First-principles data

Task: estimate the PET-OMAD-S (machine-learned potential) result for the (001) surface of pyrite-type platinum diphosphide (slab thickness = 11.4 Å).
Answer: surface energy 1.6 J/m2